Compound & Space group & Theory & Result \\
\hline
Au1 Mg1 Pd2 & No. 225 & r2SCAN & plasma frequency 5.39 eV; root-mean-square Fermi velocity 9.54 ×10⁵ m/s; ρλ 16.9 ×10⁻¹⁶ Ω m² \\
Co4 O9 Ta2 & No. 165 & r2SCAN+U & splitting between the top valence band and the next same-spin band 0.00 eV \\
Bi2 Nb2 O9 Ra1 & No. 42 & r2SCAN & E above hull 20 meV atom⁻¹; atomisation energy per atom 5.60 eV/atom; density 7.89 g/cm3; ΔH$_{f}$ (incl. SOC) -2.359 eV/atom \\
Au2 Bi1 Sr5 & No. 140 & r2SCAN & d$_{NN}$(Au–Au) 2.97 Å; nearest-neighbour Sr–Au distance 3.29 Å; nearest-neighbour Sr–Bi distance 3.61 Å \\
Ba1 Cl8 Rb6 & No. 225 & r2SCAN with spin–orbit coupling & magnitude of the valence-band spin splitting 0.00 meV; valence-band spin-splitting constant 0.00 eV Å; conduction-band spin splitting 0.00 meV; conduction-band spin-splitting coefficient α 0.00 eV Å \\
Sr3ScV2O9 & P-3m1 & r2SCAN+U & Pugh ratio (K/G) 1.77; longitudinal acoustic velocity 7.72 km/s; transverse wave speed c$_{T}$ 4.39 km/s; Debye-averaged speed of sound 4.88 km/s; Debye temperature T$_{D}$ 635 K; κ$_{L}$,min 1.8 W/mK \\
Rb2Ag2SrBr6 & C2/m & r2SCAN+rVV10 & principal component of the electric field gradient at the strontium site -2.81 ×10²¹ V/m²; Sr quadrupolar asymmetry parameter η$_{Q}$ 0.99; magnitude of the Sr quadrupole coupling constant 20.7 MHz; highest-frequency Sr NQR line 3.16 MHz \\
Ca2 Ce1 O6 V1 & No. 14 & r2SCAN+U & principal component of the electric field gradient at the calcium site -2.28 ×10²¹ V/m²; Ca quadrupolar asymmetry parameter η$_{Q}$ 0.35; magnitude of the Ca quadrupole coupling constant 2.25 MHz; highest-frequency Ca NQR line 0.477 MHz; principal component of the electric field gradient at the vanadium site 5.06 ×10²¹ V/m²; V quadrupolar asymmetry parameter η$_{Q}$ 0.44 \\
Y3PdAl3Si2 & P-62m & r2SCAN & wavelength at the reflectance minimum 500 nm; reflectivity at the dip 48 % \\
Hf2 P4 Sc1 Zr1 & No. 10 & r2SCAN & CIELAB lightness 66; a* 1; colour coordinate b* -2; colour coordinate C* (CIELAB) 2 \\
Y8RhPt5 & I-4 & r2SCAN & average Bader volume of Y 15.9 Å^3; average Bader volume of Rh 32.2 Å^3; average Bader volume of Pt 33.8 Å^3 \\
Ag1 Mg2 Pd2 Sc5 & No. 127 & r2SCAN & magnitude of the Pd quadrupole coupling constant 155 MHz; highest-frequency Pd NQR line 42.2 MHz; principal component of the electric field gradient at the silver site 1.41 ×10²¹ V/m²; Ag quadrupolar asymmetry parameter η$_{Q}$ 0.00 \\
Ca2 Ir1 Ni3 Sb4 & No. 115 & r2SCAN & ε$_{2}$^inter(0.5 eV) 60; ε$_{2}$^inter(0.75 eV) 46; ε$_{2}$^inter(1 eV) 28; ε$_{2}$^inter(1.25 eV) 22; ε$_{2}$^inter(1.5 eV) 15; ε$_{2}$^inter(2 eV) 10 \\
F5 O7 V4 & No. 1 & r2SCAN+U & mean atomic volume 12 Å³/atom \\
B1 Cl1 Eu2 N2 & No. 166 & r2SCAN & plasma frequency 0.25 eV; root-mean-square Fermi velocity 1.34 ×10⁵ m/s; minimum plasma frequency 0.22 eV; maximum plasma frequency 0.26 eV; transport spin polarisation 100 % \\
Cs2CdGeCl6 & Fm-3m & r2SCAN+rVV10 & principal component of the electric field gradient at the cesium site 0.00 ×10²¹ V/m²; principal component of the electric field gradient at the cadmium site 0.00 ×10²¹ V/m²; principal component of the electric field gradient at the germanium site 0.00 ×10²¹ V/m²; principal component of the electric field gradient at the chlorine site 12.7 ×10²¹ V/m²; Cl quadrupolar asymmetry parameter η$_{Q}$ 0.00; magnitude of the Cl quadrupole coupling constant 25.0 MHz \\